DFT results

HISS predicts that the (110) surface of GaAl2P3 (C2221) (15.5 Å film) (remark: doubtful: it includes the strain energy of another functional's geometry) has a surface energy γ of 1.81 J/m².
DFT (r2SCAN) predicts that CuScY (110) (I4mm) (7.0-Å-thick slab) has a surface energy γ of 1.13 J/m².
hybrid DFT (HSE06) gives the (11-20) surface of Ni2AuSn2 (P3m1) (8.5 Å film) (remark: doubtful: it includes the strain energy of another functional's geometry) a surface energy γ of 1.10 J/m².
PET-MAD-S 1.6 (machine-learned potential) gives the (101) surface of Rh5Zn4Si (P4/mmm) (8.7 Å film) a surface energy γ of 2.17 J/m².
HISS gives TaYN₂O (010) (Pmc2₁) (10.9-Å-thick slab) (remark: doubtful: it includes the strain energy of another functional's geometry) a surface energy γ of 1.23 J/m².
r2SCAN+rVV10 predicts that TiTa₂O₆ (001) (P4₂/mnm) (4.4-Å-thick slab) (remark: doubtful: it includes the strain energy of another functional's geometry) has a surface energy γ of 2.36 J/m².
optPBE-vdW gives IrY₂Ge (010) (P2₁/m) (8.2-Å-thick slab) (remark: doubtful: it includes the strain energy of another functional's geometry) a surface energy γ of 1.34 J/m².
hybrid DFT (HSE06) gives the (001) surface of Ta4InSe4S4 (F-43m) (5.2 Å film) (remark: doubtful: it includes the strain energy of another functional's geometry) a surface energy γ of 0.39 J/m².
r2SCAN+D4 predicts that SrHOCl (112̄0) (P6₃mc) (10.3-Å-thick slab) (remark: doubtful: it includes the strain energy of another functional's geometry) has a surface energy γ of 0.55 J/m².
hybrid DFT (HSE06) gives the (0001) surface of Cs2ThI6 (P-3m1) (20.5 Å film) a surface energy γ of 0.02 J/m².
hybrid DFT (HSE06) predicts that AlZnLa (100) (Imm2) (4.6-Å-thick slab) (remark: doubtful: it includes the strain energy of another functional's geometry) has a surface energy γ of 1.16 J/m².
hybrid DFT (HSE06) predicts that Mn₂TaGe (110) (Fm3̄m) (6.2-Å-thick slab) (remark: doubtful: it includes the strain energy of another functional's geometry) has a surface energy γ of 1.36 J/m².
MEAM (force field) gives Al₅Fe₃ (110) (P4/mmm) (4.1-Å-thick slab) a surface energy γ of 1.13 J/m².
AM05 gives CoMoNbTi (010) (Imm2) (6.4-Å-thick slab) (remark: doubtful: it includes the strain energy of another functional's geometry) a surface energy γ of 2.63 J/m².
DFT (r2SCAN) predicts that Ni₂PdCo₂ (101̄1) (R3̄m) (6.6-Å-thick slab) has a surface energy γ of 2.18 J/m².
HISS gives Ti₄HfC₂N₃ (110) (I4mm) (8.6-Å-thick slab) (remark: doubtful: it includes the strain energy of another functional's geometry) a surface energy γ of 1.56 J/m².
hybrid DFT (HSE06) gives the (100) surface of BaAg2BSe4 (I-42m) (17.0 Å film) (remark: doubtful: it includes the strain energy of another functional's geometry) a surface energy γ of 0.35 J/m².
MEAM (force field) gives the (010) surface of Ag5Cu (Amm2) (4.2 Å film) a surface energy γ of 0.93 J/m².
vdW-DF3-opt2 predicts that Sn₆Rh₄Ba (001) (I4̄2m) (4.8-Å-thick slab) (remark: doubtful: it includes the strain energy of another functional's geometry) has a surface energy γ of 1.11 J/m².
PET-MAD-S 1.6 (machine-learned potential) gives the (10-10) surface of NbMo2 (P-3m1) (11.6 Å film) a surface energy γ of 2.96 J/m².
DFT-PBEsol predicts that HgRbSbSe₃ (001) (P2₁/c) (12.6-Å-thick slab) has a surface energy γ of 0.26 J/m².
DFT (r2SCAN) predicts that IrNb₂Si₂ (100) (P4/mbm) (9.2-Å-thick slab) has a surface energy γ of 2.43 J/m².
hybrid DFT (HSE06) predicts that In₂TaTi₃ (110) (P4/mmm) (7.0-Å-thick slab) (remark: doubtful: it includes the strain energy of another functional's geometry) has a surface energy γ of 1.84 J/m².
HSEsol gives InAgMg₂S₄ (010) (Cm) (4.1-Å-thick slab) (remark: doubtful: it includes the strain energy of another functional's geometry) a surface energy γ of 0.44 J/m².